Computed values

DFT-PBEsol predicts that SrCa3S4 [P4/mmm, No. 123] (+0.75% strain applied along the [110] axis) has a min. optical phonon freq. at Γ (imag. as negative) of 72.51 cm⁻¹, an average ε∞ of 5.099 and a directionally averaged long-wavelength refractive index of 2.258. DFT-PBEsol predicts that Bi2O2ClI [P4mm, No. 99] has a min. optical phonon freq. at Γ (imag. as negative) of 57.40 cm⁻¹, an average ε∞ of 7.053, a κl,avg (300 K) of 2.425 W m⁻¹ K⁻¹, a basal-plane (⊥ c) lattice thermal conductivity at T = 300 K of 3.465 W m⁻¹ K⁻¹, a lattice thermal conductivity κL along c at 300 K of 0.345 W m⁻¹ K⁻¹ and an average κL at 300 K (isotopically pure) of 2.429 W m⁻¹ K⁻¹.